At the PBEsol level, titanium tin antimonide (TiSnSb) [#70] shows a shear modulus of 57 GPa and a Young's modulus of 142 GPa.

According to r²SCAN, HfTi2Ge [Cmcm] has a largest atomic moment of 0.63 μB, a magnetisation of 0.00 T, a size of the spin polarisation at Fermi level of 0.00 % and a lead of parallel spins over the best other order of -18 meV per magnetic atom.

According to r²SCAN+rVV10, the (2 1 0) facet of intermetallic SrPtSn [#62] has a surface energy of 0.98 J/m2.

According to r²SCAN, lead titanium oxide (Pb3TiO5) [#4] has a lattice thermal conductivity along a at 300 K by the Boltzmann equation in r2SCAN of 1.15 W/(m K), a lattice thermal conductivity along b at 300 K by the Boltzmann equation in r2SCAN of 0.88 W/(m K), a lattice thermal conductivity along c at 300 K by the Boltzmann equation in r2SCAN of 1.19 W/(m K), a free path beyond which half of the heat is carried at 300 K by the Boltzmann equation in r2SCAN of 17.6 nm, a mean lattice thermal conductivity with one isotope of each element at 300 K by the Boltzmann equation in r2SCAN of 1.08 W/(m K) and a share of the heat-carrying phonons' scattering that is by four-phonon collisions at 300 K by the Boltzmann equation in r2SCAN of 14.7 %.

According to r²SCAN with the gap of HSE06, with independent particles, cubic perovskite KTaO3 has a highest principal refractive index at 633 nm of 2.17.

At the r²SCAN level, MnCo3B4 [Pm] shows a bulk modulus of 269 GPa.

According to r²SCAN, perovskite BiInO3 [#33] has a lattice thermal conductivity along a at 300 K by the Boltzmann equation in r2SCAN of 3.36 W/(m K), a lattice thermal conductivity along b at 300 K by the Boltzmann equation in r2SCAN of 2.97 W/(m K), a lattice thermal conductivity along c at 300 K by the Boltzmann equation in r2SCAN of 2.85 W/(m K), a free path beyond which half of the heat is carried at 300 K by the Boltzmann equation in r2SCAN of 46.6 nm, a mean lattice thermal conductivity with one isotope of each element at 300 K by the Boltzmann equation in r2SCAN of 3.06 W/(m K) and a share of the heat-carrying phonons' scattering that is by four-phonon collisions at 300 K by the Boltzmann equation in r2SCAN of 12.3 %.

At the r²SCAN level, AgZn2InSe4 [I-42m] shows an electronic permittivity by r2SCAN of 7.29.

At the TASK level, stannite CuZn2GaSe4 shows a theoretical band gap of 1.66 eV.

According to Boltzmann equation in r²SCAN, magnesium niobium nitride (Mg2NbN3) [#15] has a share of the lattice thermal conductivity that is tunnelling between modes at 300 K by the Boltzmann equation in r2SCAN of 2.10 %, a ratio of the best direction's lattice thermal conductivity to the worst's at 300 K by the Boltzmann equation in r2SCAN of 2.29, a lattice thermal conductivity in its worst direction at 300 K by the Boltzmann equation in r2SCAN of 13.96 W/(m K), a mean width of the phonons, as a share of their frequency, at 300 K by the Boltzmann equation in r2SCAN of 1.34 % and a mean lattice thermal conductivity in r2SCAN at 300 K of 20.0 W/(m K).

According to r²SCAN, sphalerite (ZnS) has a lattice thermal conductivity along a at 300 K by the Boltzmann equation in r2SCAN of 35.96 W/(m K), a lattice thermal conductivity along b at 300 K by the Boltzmann equation in r2SCAN of 35.96 W/(m K), a lattice thermal conductivity along c at 300 K by the Boltzmann equation in r2SCAN of 35.96 W/(m K), a free path beyond which half of the heat is carried at 300 K by the Boltzmann equation in r2SCAN of 291.7 nm, a mean lattice thermal conductivity with one isotope of each element at 300 K by the Boltzmann equation in r2SCAN of 40.47 W/(m K) and a share of the heat-carrying phonons' scattering that is by four-phonon collisions at 300 K by the Boltzmann equation in r2SCAN of 18.5 %. As measured, it has a thermal conductivity of 26.5 W/(m K) (zincblende, 273 K) and a thermal conductivity of 27 W/(m K) (cubic, single crystal, undoped).

At the r²SCAN level, Ca4GaSn3 [Pmm2] shows a density of 4.14 g/cm³, an energy above competing phases of 7 meV/atom, a cohesive energy of 3.34 eV/atom and a states at Fermi level of 0.24 per eV per atom.

At the G₀W₀@r²SCAN level, calcium platinum germanide (CaPt3Ge) [#129] (start: r²SCAN) shows a lifetime of electrons at 2 eV by G0W0 of 10.8 fs, an inelastic mean free path of electrons at 2 eV by G0W0 of 5.0 nm, a lifetime of holes at 2 eV by G0W0 of 7.9 fs, an inelastic mean free path of holes at 2 eV by G0W0 of 1.5 nm and an inelastic mean free path of electrons at 5 eV by G0W0 of 1.2 nm.

At the r²SCAN+U level, the (1 0 0) facet of manganese oxide (Mn5O8) [#12] shows a surface energy of 0.87 J/m2.

According to r²SCAN, rhombohedral Ni3Se2 [#155] has a density of 7.47 g/cm³, an energy above competing phases of -8 meV/atom, a cohesive energy of 4.08 eV/atom and a states at Fermi level of 0.44 per eV per atom. When it is measured, the density is 7.287 g/cm³ (rhombohedral, X-ray density).

According to Boltzmann equation in the hybrid HSE06, silver mercury indium telluride (Ag3Hg2In3Te8) [#81] has a ratio of the best direction's lattice thermal conductivity to the worst's at 300 K by the Boltzmann equation in HSE06 of 1.13, a lattice thermal conductivity in its worst direction at 300 K by the Boltzmann equation in HSE06 of 1.15 W/(m K), a mean width of the phonons, as a share of their frequency, at 300 K by the Boltzmann equation in HSE06 of 4.90 % and a mean lattice thermal conductivity in HSE06 at 300 K of 1.25 W/(m K).

According to the bands' velocities (r²SCAN, with PBEsol's spin-orbit correction), hafnium niobium indium carbide (HfNbInC) [#164] has a plasma energy in r2SCAN, with any correction for spin-orbit coupling of 2.53 eV.

At the PBE0 level, TiVO4 [C2221] shows a volume of 11.1 Å³/atom.

At the r²SCAN+U level, ytterbium vanadium oxide (YbVO3) [#2] shows a density of 8.25 g/cm³, an energy above competing phases of -44 meV/atom and a states at Fermi level of 0.62 per eV per atom.

According to Boltzmann equation in the hybrid HSE06, α-Cu3V2O8 [P-1] has a share of the lattice thermal conductivity that is tunnelling between modes at 300 K by the Boltzmann equation in HSE06 of 4.88 % and a mean width of the phonons, as a share of their frequency, in HSE06 at 300 K of 1.8 %.

At the r²SCAN level, the (1 1 6) facet of manganese cobalt silicide (Mn3Co4Si) [#139] shows a surface energy of 2.47 J/m2.

According to HSE06, MgBeSi2As4 [#82] has a volume of 21.1 Å³/atom.

At the r²SCAN level, intermetallic VWNi6 [#25] shows a formation energy of -0.14 eV/atom.

At the HSE06 level, vanadium oxide (VO) [#59] shows a free path beyond which half of the heat is carried at 300 K by the Boltzmann equation in HSE06 of 69.8 nm and a share of the heat-carrying phonons' scattering that is by four-phonon collisions at 300 K by the Boltzmann equation in HSE06 of 6.4 %.

At the r²SCAN+rVV10 level, the (11-20) surface of GeAs2S6 [R3] shows a surface energy of 0.32 J/m2.

At the r²SCAN level, lutetium iron carbide (LuFeC2) [#38] (remark: the magnetic order is undecided) shows a largest atomic moment of 1.68 μB, a magnetisation of 0.43 T, a size of the spin polarisation at Fermi level of 54 % and a lead of parallel spins over the best other order of 4 meV per magnetic atom.

At the r²SCAN level, zirconium nitride (Zr8N5) [#115] shows a net magnetic moment of 0.00 μB/atom.

According to r²SCAN, the (1 1 0) facet of fcc Sr has a surface energy of 0.45 J/m2.

At the DD-r²SCANH with spin-orbit coupling level, BaSnS3 [Pnma] shows an excess of the least direct gap over the band gap by DD-r2SCANH of 0.23 eV.

According to r²SCAN+DMFT at 600 K with a fixed double counting, paramagnetic, with an assumed rate for phonons, intermetallic Fe5Ni4 [#139] has a resistivity at 600 K by DMFT of 84 μΩ cm.

According to r²SCAN, the (1 1 1) facet of barium copper indium fluoride (BaCuInF7) [#15] has a surface energy of 0.46 J/m2.

According to Boltzmann equation in r²SCAN+rVV10, tetragonal AgGaS2 (temperature: 300) has a mean lattice thermal conductivity in r2SCAN with dispersion forces at 300 K of 0.97 W/(m K), a lattice thermal conductivity in its worst direction at 300 K by the Boltzmann equation in r2SCAN of 0.86 W/(m K), a ratio of the best direction's lattice thermal conductivity to the worst's at 300 K by the Boltzmann equation in r2SCAN of 1.18, a mean width of the phonons, as a share of their frequency, at 300 K by the Boltzmann equation in r2SCAN of 3.50 % and a share of the lattice thermal conductivity that is tunnelling between modes at 300 K by the Boltzmann equation in r2SCAN of 13.00 %. When AgGaS2 (I-42d) is measured, the thermal conductivity is 1.4 W/(m K) (chalcopyrite).